DFT results

We ran r2SCAN+rVV10 on Sr2Eu2Sb2O (I4/mmm) and found that its formation energy is -1.87 eV per atom.